4H-SiC in P63mc, W on Si's site, 4H polytype, quasi-cubic (k) Si site, charge +2
functional: PBEsol (partly with r²SCAN force constants) + T-matrix
remark: not checked against measurements; the defect's scattering is probably a little low; a weak resonance can come from the cell's size; from a small supercell, whose images affect the defect strongly
ν$_{res}$ for phonon scattering: 3.5 THz

diamond cubic Si, substitutional Ti, neutral charge state
functional: r²SCAN + T-matrix
remark: not checked against measurements
ν$_{res}$ for phonon scattering: 2.9 THz

w-AlN, H replacing N, charge state -1, 1 unpaired electron, off-center H, resembling a vacancy-interstitial pair
functional: PBEsol (partly with r²SCAN force constants) + T-matrix
remark: not checked against measurements; the defect's scattering is probably a little low; a weak resonance can come from the cell's size; leaves out scattering by the defect's spin or reorientation; the change in the bonds probably reaches beyond the atoms calculated; from a small supercell, whose images affect the defect strongly
ν$_{res}$ for phonon scattering: 3.3 THz

monoclinic ZrO$_2$, Sb replacing Zr, charge state +1
functional: r²SCAN + T-matrix
remark: not checked against measurements; the defect's scattering is probably a little low; a weak resonance can come from the cell's size; the host's anharmonic force constants fit less well than usual
ν$_{res}$ for phonon scattering: 2.1 THz

beta-Ga$_2$O$_3$, Er replacing Ga, charge-neutral, on the Ga(oct) sublattice
functional: HSE06 (partly with r²SCAN force constants) + T-matrix
remark: not checked against measurements
ν$_{res}$ for phonon scattering: 2.1 THz

wurtzite GaN in P63mc, Rh on Ga's site, charge +2
functional: PBEsol (partly with r²SCAN force constants) + T-matrix
remark: not checked against measurements; the defect's scattering is probably a little low; a weak resonance can come from the cell's size; from a small supercell, whose images affect the defect strongly
ν$_{res}$ for phonon scattering: 3.3 THz

β-Si$_3$N$_4$, La replacing Si, q = -1, La displaced from the lattice site on relaxation, similar to a vacancy–interstitial complex
functional: PBEsol (partly with r²SCAN force constants) + T-matrix
remark: not checked against measurements; the defect's scattering is probably a little low; a weak resonance can come from the cell's size; this method makes the pure crystal's conductivity far too high
ν$_{res}$ for phonon scattering: 2.3 THz

zinc-blende InAs in F$\bar{4}$3m, Al replacing In, neutral charge state
functional: r²SCAN + T-matrix
remark: not checked against measurements; the host's gap nearly or wholly closes in this functional
ν$_{res}$ for phonon scattering: 2.5 THz